Simulation summary

crystal; space group; system; method; remark; result
Ge(110) with a single hydrogen atom chemisorbed on each first-layer germanium atom; -; etch step (*Ge)(*GeH)2GeH + NF2(g) → (*Ge)(*GeH)2Ge• + NHF2(g) (NF2• taking H), 1.36 nm² slab model; transition-state theory on RPBE//r²SCAN+rVV10; "r2SCAN+rVV10 missed its lab check on barriers; semilocal DFT tends to lower or remove radicals' barriers"; "log₁₀ of the barrier-crossing rate (s⁻¹ per free site) from the gas phase at 25 °C and 1 Torr -2.4; log₁₀ of the barrier-crossing rate (s⁻¹ per free site) from the gas phase at 250 °C and 1 Torr -0.2; log₁₀ of the barrier-crossing rate (s⁻¹ per free site) from the gas phase at 600 °C and 1 Torr 1.1"
amorphous InGaZnO4 with 6.9 OH per nm²; -; "C atom (in C2H7OSn; bonded to 3 H and Sn; one of 2 alike) of the adsorbed product of the step O-SnMe3* + H2O → O-SnMe2(OH)* + CH4 (earlier: SnMe4 binds at O-H and loses Me as CH4), coverage 0.86 per nm²"; r²SCAN ΔSCF on r²SCAN+rVV10 geometries; "its lab check passed, but had no case like this; one small patch, and a learned potential made the glass; the surface is metastable, as it has a lower form; the product may have lower forms"; C 1s BE (vs. E_vac of the adsorbate-free surface, one-point calibration to experiment) 289.42 eV
reaction ScCp2Cl* → ScCpCl* + (Cp)* on Al/Sc-terminated Al3Sc(111) precovered with 10.3 Sc per nm²; -; lateral cell area: 2.03 nm²; harmonic transition-state theory on RPBE//rev-vdW-DF2; "the program warned about an electronic state; DFT didn't follow the whole path; may be too fast, as any rise to the separated fragments isn't counted"; log10 of the reaction probability per gas-surface collision at 300 °C 0.0
hydroxylated (001) surface of monoclinic HfO2 with 7.6 bridging OH groups per nm²; -; "surface Hf atom (bonded to 6 O, and to Cl of the adsorbate; 1.1 Å below the adsorbate-free surface's top heavy atom) beside the adsorbed product of the step O-H* + AlCl3 → O-AlCl2* + HCl, areal coverage of 0.95 per square nanometer"; r²SCAN+rVV10; the product may have lower forms; "smallest bond length d(Hf–O) 1.99 Å; maximum Hf–O bond length 2.32 Å; r(Hf_surf–Cl_ads) 2.69 Å"
additional O atom in a-Ta4N5; -; in one cell, at the most stable site, with nearby atoms Ta 2.13, Ta 2.15, Ta 2.25, Ta 2.33, N 2.44 Å away, without zero-point energy; RPBE on rescaled r²SCAN geometries; "not checked against measurements; a most stable site has a host atom moved to another place, and a lower one may have been missed; a learned potential made the glass"; solution energy E_sol at the lowest-energy site (per atom, referenced to triplet O2 gas) -3.79 eV
β-Ga2O3; C2/m; Ti on Ga's site next to a vacancy of Ga, in its lowest form at each charge; DFT-HSE06; "the spin is unsure; the supercell may bias an open shell's anisotropy; not checked against measurements"; "slope of defect formation energy vs. (001) biaxial tensile strain, charge state +1, Fermi level at VBM 63 meV/%; ∂E_form/∂ε for [100] uniaxial loading with free lateral relaxation, tensile strain positive, charge +1, Fermi energy at the VBM -25 meV/%"
bare TiN(100); -; reaction ZrCp(NMe2)3 → Zr(C5H5)(NMe2)2* + NMe2* (dissociative adsorption), 1.16 nm² cell; r²SCAN+rVV10; "this method missed its lab check on barriers; a structure isn't fully relaxed; crowded by its periodic images; its electronic state is in doubt"; "activation energy from the adsorbed state 0.81 eV; ΔETS with reactants at infinite separation as reference -1.64 eV; activation energy for the back reaction 1.22 eV; maximum uphill energy along the reaction pathway, from any state to any later one 0.81 eV"
tantalum disilicide; P6222; P_i migration, P replacing Si by kick-out, maximum-energy transition state for long-range migration in all three dimensions, coordination of P: 4 Si + 3 Ta, host Si shifted off lattice sites; DFT-r2SCAN; -; "vibrational quantum of P for the lower of two modes orthogonal to the reaction coordinate (rigid host) 45 meV; higher vibrational energy ħω of P perpendicular to the migration path (host atoms fixed) 48 meV"
wurtzite AlN; P63mc; C on N's site next to Ti on Al's site, charge -1, spin 1/2, about Cs symmetry, nucleus: Al with 1 C at 1.89 Å and 3 N at 1.90 to 1.91 Å, 3.14 Å from the atom with the most spin, mean of 2 alike; r²SCAN on HSE06 geometries; -; "aluminum-27 nuclear quadrupole coupling eQV_zz/h -7.44 MHz; spin density integrated over the atom's Voronoi cell 0.003 electrons"
CH2CHNCH2(ads) → CH2CHNCH(ads) + H(ads) on Al-terminated NiAl(100); -; -; harmonic transition-state theory on rev-vdW-DF2; this method missed its lab check on barriers; "log10 of the forward rate coefficient in s⁻¹ at 200 °C 4.2; log10 of the forward rate coefficient in s⁻¹ at 300 °C 5.7; log10 of the forward rate coefficient in s⁻¹ at 400 °C 6.9; log10 kb (s⁻¹ per site, unit coverages) at 300 °C 7.5; log10 of the reaction probability per gas-surface collision at 300 °C 0.0"
phosphosilicate glass with one P to eight Si (modelled as Si32P4O74); -; reaction Si-O + H2S → Si-SH + H-O of one molecule with one Si-O bond, at one 1.62 Å bond picked as typical, with the attacked Si bonded to 4 O, and the leaving O to 2 Si at an angle of 148° to the bond; PBE0-D3(BJ) on r²SCAN+rVV10 geometries; the glass is a bond-switching model; "calculated E_LUMO − E_HOMO at Γ for the starting cell without the molecule 7.79 eV; calculated band gap Eg of the simulation cell (Γ point, pre-reactive complex) 6.62 eV; calculated Eg (Γ point, TS) 6.78 eV; calculated band gap Eg of the simulation cell (Γ point, product) 6.64 eV"
α-aluminum oxide; R-3c; Ga–Hf defect pair (Ga_Al–Hf_Al), charge 0, spin 1/2, about C3 symmetry, nucleus: O with 2 Al at 1.80 Å and 1 Hf at 2.04 Å, 2.42 Å from the atom with the most spin, mean of 3 alike; DFT-HSE06; this charge is never the stable one; "principal component of A(¹⁷O) with the smallest absolute value -40.9 MHz; ¹⁷O HFC principal value Aii (second largest in magnitude) -41.3 MHz; largest-magnitude principal value of the ¹⁷O hyperfine tensor -85.9 MHz; core-polarization contribution to the ¹⁷O isotropic hyperfine coupling constant 11.4 MHz"
Ir adatom on free-standing 1L 1H-WS2 with one V_W point defect; -; -; RPBE on r²SCAN+rVV10 geometries; "not checked against measurements; leaving the opening costs more"; out-of-plane migration barrier through the layer from the landing site 0.13 eV
amorphous gallium zinc oxide with an atomic Ga:Zn ratio of 2:1; -; "Zn atom (bonded to 3 O; to 4 O without the defect; 2.48 Å from the defect) at an O vacancy with one H 3.0 Å away (charge -1; as H on metal; the missing O was bonded to 2 Ga and 2 Zn; the metals nearest to the vacant site are Ga at 1.1 Å, Ga at 1.7 Å, Zn at 2.5 Å, Ga at 3.2 Å and Zn at 3.4 Å)"; DFT-r2SCAN; "such values missed their lab check; a learned potential made the glass; metals trap two of the electrons; includes a lasting rearrangement of the glass"; "⁶⁷Zn quadrupolar coupling constant C_Q 42.8 MHz; quadrupolar asymmetry parameter ηQ 0.43"
non-crystalline Ta3N5; -; reaction Ta-N + H2S → Ta-SH + H-N of one molecule with one Ta-N bond, reaction at one typical 2.09 Å bond, where the attacked Ta has 5 N ligands and the departing N binds 4 Ta at 97°, 99° and 148° to that bond; rev-vdW-DF2 on r²SCAN+rVV10 geometries; "barely checked against measurements; a learned potential made the glass; other bonds change too; probably about 0.2 eV too low, to judge by coupled cluster on molecules; the search is unsure in glasses with a metal; the attacked bond doesn't fully break"; "E(TS) − E(free molecule) − E(empty glass) 1.78 eV; activation energy relative to the molecule's lowest-energy state next to the bond 0.35 eV"
antimonselite (antimony triselenide); -; Li in an interstitial position (Li_i); r²SCAN+rVV10; this charge state isn't settled; nearest-neighbour distance dNN of Li (neighbour: Se), charge -1 2.44 Å
atomic H adsorbed on Al/Ir-terminated IrAl(110) precovered with 2.9 N(CH3)2 per nm²; -; lateral cell area: 1.02 nm²; rev-vdW-DF2; -; "net Bader charge of the adsorbate -0.15 e; change in work function due to adsorption -0.05 eV; ω_max of the adsorbate (harmonic) 1998 1/cm"
molybdenum disilicide; I4/mmm; vacancy-assisted Rh migration, Mo-substitutional, in a pair with V_Mo, rich limits at Δμi = 0 or zero vacancy formation energy, whichever is reached first, without other compounds; RPBE on r²SCAN geometries; "the same calculation in r2SCAN missed its lab check; may not be converged with the cell's size; an upper bound; diffusion in real samples may be far faster"; "activation energy for diffusion including vacancy formation in the molybdenum-rich limit 9.00 eV; activation energy for diffusion including vacancy formation in the silicon-rich limit 7.62 eV"
protolytic ligand substitution of RuCl4(g) with (CH3)3CNH2(g) that produces Ru((CH3)3CNH)Cl3(g) and releases HCl(g); -; -; r²SCAN-D4//ωB97X-D3(BJ); "the same calculation in ωB97M-V missed its lab check on transition metals' reaction enthalpies; a ground state's spin is unsure"; molar reaction enthalpy ΔrH at T = 298 K -38.8 kJ/mol
slab of Si(001) with an otherwise unterminated 2×1 surface; -; band of the bend of CH bonded to three Si (2 modes per cell) at the reacting site before the step Cl* + H* → HCl(g) (at neighbouring atoms of two dimers in one row (Si-Cl and C-H)), A_cell = 2.4 nm²; rev-vdW-DF2; not checked against measurements; per-cell infrared absorption intensity for light polarized normal to the surface 0.3 km/mol
gas-phase ligand exchange Ir(CH2CHCHCH2)Cp + Al(CH3)3 → Ir(CH2CHCHCH2)(CH3) + Al(CH3)2Cp; -; -; ωB97X-D3(BJ); -; "ΔS of reaction at 1 bar and 298 K 24.1 J/(mol K); reaction zero-point energy change ΔE_ZPE -2.5 kJ/mol"
titanium monocarbide; Fm-3m; Pd in an interstitial position (Pd_i); RPBE on r²SCAN geometries; "not checked against measurements; it pushes an atom of C off its site"; solution energy of Pd relative to bulk Pd 6.17 eV
reaction [CH3][N]1[SiH2]2[N]([CH3])[C]12[CH3]* → cyclo[C(CH3)N(CH3)SiH2N(CH3)]* on Ni/Si-terminated NiSi(010) (axes b < a < c); -; -; r²SCAN+rVV10//rev-vdW-DF2; "not checked against measurements; a bond is so stretched that an adsorbate may be little more than its pieces"; ΔE of reaction with adsorbates at infinite separation -0.28 eV
gaseous Hf(EtCp)(NMe2); -; name: (dimethylamido)(ethylcyclopentadienyl)hafnium; binary-encounter-Bethe (BEB) theory on G0W0 levels//ωB97X-D3(BJ); "not checked against measurements; spin-contaminated"; "electron-impact total ionization cross section (TICS) at 50 eV 32.6 Å²; electron-impact total ionization cross section (TICS) at 70 eV 33.5 Å²; electron-impact total ionization cross section (TICS) at 100 eV 32.0 Å²; electron-impact total ionization cross section (TICS) at 200 eV 24.8 Å²; electron-impact total ionization cross section (TICS) at 500 eV 14.3 Å²; electron-impact total ionization cross section (TICS) at 1000 eV 8.61 Å²"